Calculated properties

InSbSe2Te, freestanding sheet
functional: WC
computed minimum direct band gap: 1.167 eV

orthorhombic silicon diselenide, (100)-plane biaxial strain: +3%, cell clamped out of plane
functional: HSE06@PBE
computed minimum direct band gap: 3.046 eV